Calculated properties

## InSiTe3 (P-31m)
HSE06+D3 results
average volume per atom: 31.4 Å³/atom